low-density non-crystalline InGaZnO4 (mass density 5.53 g/cm³), O atom (bonded to 1 In, 1 Ga and 1 Zn; 3.07 Å from the defect) at interstitial H (charge -1; as H on metal; nearest metals Zn at 1.7 Å, Ga at 1.8 Å, Zn at 2.2 Å, Ga at 2.9 Å and Ga at 3.1 Å) by r²SCAN (remark: such values missed their lab check; a learned potential made the glass; usually not the lowest form at this charge) => quadrupole coupling C_Q of ¹⁷O 4.22 MHz, field-gradient asymmetry η 0.62